Computed values

Mg₄PdAg₂ (R3̄m, rhombohedral) by OFR2 -> density of states N(E) averaged over approximately E_F ± 0.4 eV 0.328 states/eV per atom
V (Im-3m), Pt substituting for V, 6.25% Pt by WC -> density of states N(E) averaged over approximately E_F ± 0.4 eV 1.359 states/eV per atom
ZrCuSiP (P4/nmm), Co substituting for Cu, 1 in 8 by GGA-PBEsol (remark: doubtful) -> density of states N(E) averaged over approximately E_F ± 0.4 eV 0.274 states/eV per atom
B1 TiC, lanthanum substituting for titanium (La_Ti), substituted fraction x = 1/16 by r²SCAN -> density of states N(E) averaged over approximately E_F ± 0.4 eV 0.179 states/eV per atom
Ta2W2S7Te (P1) by BEEF-vdW -> density of states N(E) averaged over approximately E_F ± 0.4 eV 0.459 states/eV per atom
TaIr (P4/mmm), neutral Ta-on-Ir antisite, 32-atom cell by GGA-PBEsol -> density of states N(E) averaged over approximately E_F ± 0.4 eV 0.689 states/eV per atom
WCo (P6₃/mmc, hexagonal), nickel substituting for cobalt (Ni_Co), substituted fraction x = 1/18 by SOGGA -> density of states N(E) averaged over approximately E_F ± 0.4 eV 0.928 states/eV per atom
Mo₂IrRh₅ (Amm2, orthorhombic) by r²SCAN+SOC -> density of states N(E) averaged over approximately E_F ± 0.4 eV 0.759 states/eV per atom